{"compound": "amorphous SiCN:H with a hydrogen content of 39 at.% (simulation cell Si36N22C28H54)", "system": "reaction Si-CH3 + HF → Si-F + CH4 of one molecule with one Si-CH3 bond, one typical bond, r = 1.87 Å, θ(Si–C–X) = 107°/111°/115°, nearest neighbors of attacked Si: 2 N and 2 C, of leaving C: 3 H and 1 Si", "method": "r2SCAN on r2SCAN+rVV10 geometries", "remark": "the same calculation in r2SCAN+rVV10 missed its lab check on reaction energies; the glass is a bond-switching model", "reaction energy (from the free gas and the empty glass, with the by-product removed to the gas, negative if favourable) [eV]": -1.88}
{"compound": "surface reaction SiClI3* → SiI3* + Cl* on the Si-terminated PtSi(011) surface (axes b < a < c)", "method": "rev-vdW-DF2", "remark": "not checked against measurements; a pose with a barely broken bond is lower", "reaction energy (each species adsorbed separately) [eV]": -1.57}
{"compound": "elementary step Al(CH3)2Cl* → Al(CH3)2* + Cl* at the Al/Ir-terminated (110) surface of IrAl", "method": "rev-vdW-DF2", "remark": "this method puts whole depositions too far uphill", "reaction energy (each species adsorbed separately) [eV]": 0.28}
{"compound": "reaction Me-amd* → CH3NC(CH3)NCH2* + H* on Ru(0001)", "system": "Me-amd: N,N'-dimethylacetamidinate", "method": "r2SCAN+rVV10//rev-vdW-DF2", "remark": "not checked against measurements", "reaction energy (each species adsorbed separately) [eV]": -0.42}
{"compound": "CH3OH* → CH3O* + H* on the Si-terminated (10-11) surface of hexagonal MoSi2", "method": "RPBE//rev-vdW-DF2", "remark": "not checked against measurements", "reaction energy (each species adsorbed separately) [eV]": -0.93}
{"compound": "amorphous Si3N4 film surface with NH2 and NH site densities of 4.3 and 4.3 nm⁻², respectively", "system": "reaction [C2H3O2]* + Mo(C6H6)2 → [C2H3O2]Mo(C6H6)* + C6H6 at a full inhibitor layer of acetic acid (bound by AcOH + NH2* → C2H3O2* + NH3; 4.3 per nm²), supercell area of 1.16 nm²", "method": "r2SCAN+rVV10", "remark": "not checked against measurements; a structure isn't fully relaxed; its edge-sharing tetrahedra may be unusually reactive; one patch of a glass that a learned potential made; the slab has a lower form", "reaction energy (from the separated reactants to the adsorbed products) [eV]": -0.14, "reaction energy (from the separated reactants to the separated products) [eV]": 1.40}
{"compound": "elementary step *Zn(C2H5) + *MoF6 → *Zn(C2H5)F + *MoF5 on the Mo(110) surface", "method": "optB88-vdW//rev-vdW-DF2", "remark": "this method puts whole depositions too far uphill; an adsorbed state has a lower form, perhaps behind a barrier", "reaction energy (each species adsorbed separately) [eV]": -1.33}
{"compound": "reaction Mo(N(CH3)2)* → Mo(CH3NCH2)* + H* on Si-terminated Mo5Si3(110)", "method": "optB88-vdW//rev-vdW-DF2", "remark": "this method puts whole depositions too far uphill", "reaction energy (each species adsorbed separately) [eV]": 0.14}
{"compound": "pristine W(110)", "system": "reaction aniline → C6H6N* + H* (by C-H scission), supercell area of 1.13 nm²", "method": "optB88-vdW//r2SCAN+rVV10", "remark": "not checked against measurements", "reaction energy (from the separated reactants to the adsorbed products) [eV]": -2.97}
{"compound": "amorphous Ta2O5", "system": "reaction Ta-O + H2O → Ta-OH + H-O of one molecule with one Ta-O bond, mean over 3 typical bonds", "method": "r2SCAN on r2SCAN+rVV10 geometries", "remark": "the same calculation in r2SCAN+rVV10 missed its lab check on reaction energies; a learned potential made the glass; the search is unsure in glasses with a metal; at some sites the attacked bond doesn't fully break", "reaction energy (from the free gas and the empty glass, negative if favourable) [eV]": 0.35}
{"compound": "hydrogen-terminated 4H-SiC(11-20) surface", "system": "reaction H* + H* → H2(g) (recombinative desorption) at two bonded surface atoms (Si-H and C-H), surface supercell of 1.07 nm²", "method": "r2SCAN+rVV10", "remark": "not checked against measurements", "reaction energy (to the separated products) [eV]": 3.05, "reaction energy (to the adsorbed products, before desorption) [eV]": 2.97, "desorption energy of the gaseous product [eV]": 0.08}
{"compound": "CH2NH(ads) → CH2N(ads) + H(ads) on ε-TaN(10-11) (N termination)", "method": "RPBE//rev-vdW-DF2", "remark": "not checked against measurements", "reaction energy (each species adsorbed separately) [eV]": -0.18}
{"compound": "amorphous HfO2 film surface with an areal OH density of 6.7/nm²", "system": "reaction MoO2Cl2 → MoO2Cl* + Cl* at a full inhibitor layer of trimethoxy(propyl)silane (bound by Si(nPr)(OMe)3 + H* → SiC5H13O2* + CH4O; 2.5 per nm²), less one molecule per cell,, supercell area of 1.19 nm²", "method": "rev-vdW-DF2//r2SCAN+rVV10", "remark": "not checked against measurements; one patch of a glass that a learned potential made", "reaction energy (from the separated reactants to the adsorbed products) [eV]": -1.16}
{"compound": "H atom transfer from adsorbed AlH(CH3)2 to the Al-terminated Al3Ti(110) surface, leaving Al(CH3)2*", "method": "optB88-vdW//rev-vdW-DF2", "remark": "this method puts whole depositions too far uphill", "reaction energy (each species adsorbed separately) [eV]": 0.02}
{"compound": "amorphous Al2O3 film surface with an areal OH density of 7.2/nm²", "system": "reaction AlMe3 → AlMe2* + Me* (AlMe3 = trimethylaluminium) at a full inhibitor layer of bis(dimethylamino)dimethylsilane (bound by SiMe2(NMe2)2 + H* → SiC4H12N* + C2H7N; 1.8 per nm²), supercell area of 1.11 nm²", "method": "rev-vdW-DF2//r2SCAN+rVV10", "remark": "not checked against measurements; one patch of a glass that a learned potential made; the slab has a lower form", "reaction energy (from the separated reactants to the adsorbed products) [eV]": -0.59}
{"compound": "hydroxylated hexagonal La2O3(0001) (10.0 OH nm⁻²)", "system": "reaction O-Hf(C5H5)(NMe2)2* + H2O → O-Hf(C5H5)(NMe2)(OH)* + HNMe2 (co-reactant's ligand exchange; following O-H* + HfCp(NMe2)3 → O-Hf(C5H5)(NMe2)2* + HNMe2; the grafted Hf is bonded to one O and one OH of the surface), surface supercell of 1.20 nm²", "method": "ωB97M-V//r2SCAN+rVV10", "remark": "not checked against measurements; other bonds change too", "reaction energy (from the separated reactants to the separated products) [eV]": -1.38}
{"compound": "the reaction Co(PF3)2* → Co(PF3)* + PF3* on Si-terminated CoSi2(111)", "method": "optB88-vdW//rev-vdW-DF2", "remark": "this method puts whole depositions too far uphill", "reaction energy (each species adsorbed separately) [eV]": -0.70}
{"compound": "the reaction Si(CH3)2(CHCH2)* → Si(CH3)2* + CH2CH* on Cu(111)", "method": "r2SCAN+rVV10//rev-vdW-DF2", "remark": "not checked against measurements", "reaction energy (each species adsorbed separately) [eV]": 0.83}
{"compound": "SiCl2OC(CH3)(CHC(CH3)(O))* → acac* + SiCl2* on the Si-terminated NiSi2(111) surface", "system": "acac: acetylacetonate", "method": "rev-vdW-DF2", "remark": "not checked against measurements", "reaction energy (each species adsorbed separately) [eV]": 0.90}
{"compound": "pristine bixbyite Y2O3(111) surface", "system": "ligand transfer O* + SF4 → O-SF3* + F*, which hands F to a top Y atom (originally bonded to 5 O), cell area 1.94 nm²", "method": "RPBE//r2SCAN+rVV10", "remark": "not checked against measurements; the ligand ends on another atom", "reaction energy (from the separated reactants to the product, at the best site found) [eV]": -2.99}
{"compound": "the reaction SiH4* + Br* → SiH3* + HBr* on Si-terminated C54-TiSi2(111) precovered with 8.8 Br per nm²", "system": "1.36 nm² cell", "method": "r2SCAN+rVV10//rev-vdW-DF2", "remark": "not checked against measurements; the surface itself rearranges; the layer rearranges into a lower form than its reference; an adsorbed state may be short-lived; the layer has a lower arrangement that the search missed; the search may have missed a lower arrangement of the layer; may include a further rebuilding of the surface; the layer is metastable", "reaction energy (each species adsorbed separately) [eV]": 1.50}
{"compound": "Si(111), with one H on each top Si atom", "system": "etch step (*Si)SiCl3 + HCl(g) → *SiH + SiCl4(g) (HCl breaking the last Si-Si back bond; once the site has reacted with 2 HCl), 1.15 nm² cell", "method": "ωB97M-V//r2SCAN+rVV10", "remark": "not checked against measurements; other bonds change too", "reaction energy (from the separated reactants to the adsorbed products, before desorption) [eV]": -0.88}
{"compound": "porous low-k organosilicate glass (SiCOH) with two methyl groups per three Si atoms (simulated as Si27C18O45H54)", "system": "reaction Si-CH3 + H2 → Si-H + CH4 of one molecule with one Si-CH3 bond, avg. over 3 typical bond sites", "method": "rev-vdW-DF2 on r2SCAN+rVV10 geometries", "remark": "the same calculation in r2SCAN+rVV10 missed its lab check on reaction energies; the glass is a bond-switching model", "reaction energy (from the free gas and the empty glass, with the by-product removed to the gas, negative if favourable) [eV]": 0.00}
{"compound": "amorphous hydrogenated silicon with 10 at.% hydrogen content (simulated as H12Si108)", "system": "reaction Si-Si + H2 → Si-H + H-Si of one molecule with one Si-Si bond, avg. over 3 typical bond sites", "method": "r2SCAN+rVV10", "remark": "this method missed its lab check on reaction energies; a learned potential made the glass; some cells of the glass have a lower form", "reaction energy (from the free gas and the empty glass, negative if favourable) [eV]": 0.88}